First-principles data

r²SCAN predicts that Si3≡C• + NH2 near the polar-face SiO2/4H-SiC interface (4H-SiC(000-1) C-face/SiO2, interface no. 2, 1.0 Å on the semiconductor side) (remark: one site in one model; a lower structure may be missing; its depth differs with its charge; the same calculation in HSE06 missed its lab check) has an ε(+1/0) − E_VBM, 4H-SiC of 0.29 eV.

HSE06 on r2SCAN geometries predicts that GaAlAs2:S (P-4m2, [S] = 6.8×10²⁰ cm⁻³, 3.12% of As sites) (ordered alloy, periodic dopants in charge state q = 0, undoped lattice parameters from r2SCAN, w/o SOC) (remark: this method missed its lab check; the sampled k-points may miss some valleys) has a Fermi level with the valence band maximum set to zero of 2.224 eV, an absorption-edge blueshift of 0.357 eV, an optical effective mass of electrons m*_opt of 0.330 m_e and a bare free-carrier plasmon energy of 1.69 eV.

DD-r2SCAN + one-dimensional multiphonon theory with HSE06 coupling predicts that Mo on Cd's site in zinc-blende CdTe [F-43m] (net spin 3 μB at charge +1 and 4 μB at charge 0) (remark: from an extrapolated curve; such values missed their lab check badly, and real capture can be far faster) has a σp (direct multiphonon, 300 K, q = 0) of 3.3e-20 cm².

HISS predicts that a substitutional Au impurity neighboring a native Si interstitial (Au_{Si}–Si_{i}) in Si (total magnetic moment 0 μB for q = +1 and 1 μB for q = 0) (remark: it has rearranged away from the named sites; one charge is never the lowest (negative U); from an extrapolated curve; such values missed their lab check) has a reorganisation energy λ for q = 0, starting at the q = +1 equilibrium geometry of 0.16 eV.

r2SCAN+rVV10 predicts that an individual Cr atom on the (110) surface of Cu has a ΔE for adatom–surface atom exchange of -0.066 eV.

DD-PBE0 on HSE06 geometries predicts that Ga on Zn's site next to N on O's site in wurtzite ZnO [P63mc] (charge +1, spin 1/2, about Cs symmetry, nucleus: Zn with 3 O at 1.93 to 1.94 Å and 1 N at 2.15 Å, 2.15 Å from the atom with the most spin) has a ⁶⁷Zn electric quadrupole coupling e²qQ/h of 35.4 MHz and a spin-up minus spin-down electron count in the atom's Voronoi cell of 0.058 electrons.

r²SCAN gives N on O's site next to Si on Zr's site in monoclinic ZrO2 [P21/c] (charge +2, at a 3-fold site of O, C1 symmetry, local vibrational mode: the only one, mainly a stretch of O-N) (remark: its lab check passed, but had no case like this) a harmonic frequency of 1057 cm-1, a localised-mode wavenumber in the harmonic approximation for ¹⁵N rather than ¹⁴N on the defect's N site of 1039 cm-1 and a harmonic wavenumber after ¹⁶O → ¹⁸O isotopic substitution of one oxygen atom 1.37 Å from the defect's nitrogen of 1028 cm-1.

rev-vdW-DF2 predicts that solid Zn(C17H32N3)2 (C17H32N3 has SMILES CCN(CC)C(=NC1CCCCC1)[N-]C1CCCCC1) (crystal of discrete molecules packed in P21/c, 4 f.u. in the primitive cell) has a mean Zn-N bond length of 2.036 Å, a shortest intermolecular H···H distance of 2.11 Å, a nearest C–H distance between neighboring molecules of 2.71 Å and a shortest intermolecular C···C distance of 3.54 Å.